LAK predicts that CoPtNi2Si4 [Amm2] (ordered Amm2 structure with 60% unlike-atom pairs) (remark: doubtful: it includes the strain energy of another functional's geometry) has a formation energy from the elements of -0.14 eV atom⁻¹.
HSE06 predicts that In3Al2P4Sb [R3m] (remark: doubtful: it includes the strain energy of another functional's geometry) has a formation energy from the elements of -0.36 eV atom⁻¹.
r2SCAN+D3(BJ)-ATM predicts that C8H18N2Te4 [C2/m] has a formation energy from the elements of 0.00 eV atom⁻¹.
HSE06 predicts that TaRu2P2 [P-3m1] (remark: doubtful: it includes the strain energy of another functional's geometry) has a formation energy from the elements of -0.73 eV atom⁻¹.
MACE-MPA-0 (machine-learned potential) predicts that Cu2CdCl4 [I-42m] has a formation energy from the elements of -0.79 eV atom⁻¹.
rev-vdW-DF2 gives V2MoSe4Te2 [P-6m2] a formation energy from the elements of -0.54 eV atom⁻¹.
TM predicts that Hf2Sn2S5Se3 [Pm] (remark: doubtful: it includes the strain energy of another functional's geometry) has a formation energy from the elements of -0.99 eV atom⁻¹.
SevenNet-0 (machine-learned potential) predicts that orthorhombic SiP [Cmc21] (remark: doubtful: it includes the strain energy of another functional's geometry) has a formation energy from the elements of -0.17 eV atom⁻¹. In experiments on SiP (Cmc21), the formation enthalpy is -61.9 kJ/mol (298 K).
SevenNet-0 (machine-learned potential) predicts that TaCo8 [I4/mmm] has a formation energy from the elements of -0.07 eV atom⁻¹.
MACE-MPA-0 (machine-learned potential) predicts that Zr3PtNiAgAl3 [P-6] has a formation energy from the elements of -0.66 eV atom⁻¹.
r2SCAN predicts that Nb4Ge3 [I4/mmm] has a formation energy from the elements of -0.31 eV atom⁻¹.
HSE06 predicts that RbLiGeF6 [P312] has a formation energy from the elements of -2.88 eV atom⁻¹.
LDA gives HfZr3Sb2P2 [P3m1] (remark: doubtful: it includes the strain energy of another functional's geometry) a formation energy from the elements of -1.19 eV atom⁻¹.
r2SCAN+rVV10 predicts that Sb2CuTe4 [P3m1] has a formation energy from the elements of 0.05 eV atom⁻¹.
WC predicts that Ta3NbMo2 [I4/mmm] (ordered I4/mmm structure with 56% unlike-atom pairs) (remark: doubtful: it includes the strain energy of another functional's geometry) has a formation energy from the elements of -0.12 eV atom⁻¹.
r2SCAN gives HgSnS [P21/m] (remark: doubtful: it includes the strain energy of another functional's geometry) a formation energy from the elements of -0.24 eV atom⁻¹.
HSE06 gives CdHg3STe3 [Pmm2] (remark: doubtful: it includes the strain energy of another functional's geometry) a formation energy from the elements of -0.34 eV atom⁻¹.
r2SCAN gives Cu4Al3 [Immm] a formation energy from the elements of -0.18 eV atom⁻¹.
MACE-MPA-0 (machine-learned potential) predicts that Ag2LiSbTe4 [I-42m] has a formation energy from the elements of -0.22 eV atom⁻¹.
PBEsol gives Sn3GeO8 [C222] a formation energy from the elements of -1.64 eV atom⁻¹.
r2SCAN gives Ru2PtAgAl6 [Amm2] a formation energy from the elements of -0.63 eV atom⁻¹.
r2SCAN predicts that YS [P63/mmc] (from an initial WZ structure) has a formation energy from the elements of -2.03 eV atom⁻¹.
PBEsol predicts that AuAgIn2 [P3m1] has a formation energy from the elements of 0.02 eV atom⁻¹.
r2SCAN gives Na3Ga [P4/mmm] a formation energy from the elements of 0.05 eV atom⁻¹.